Computed values

[r2SCAN] chlorargyrite (silver(I) chloride): max. phonon frequency = 196 cm⁻¹, maximum ωLO(Γ) = 180 cm⁻¹, phonon band centre = 99 cm⁻¹, ΘD from the first moment of the phonon DOS = 189 K, largest phonon band gap = 0 cm⁻¹, ZPE = 18.3 meV/atom; vs observed: zone-centre LO phonon = 196 cm⁻¹ (NaCl type), Debye temperature = 183 K